Calculated properties

[r²SCAN+D3(BJ)] monoclinic TaNb2VO10 [Pm], -1.5% [100] uniaxial strain: longest Ta–neighbour distance in the first coordination sphere = 2.163 Å, mean lateral strain ε_lat = 0.607 %
[HSE06@PBE] InS, 2D slab: computed Eg^dir = 2.876 eV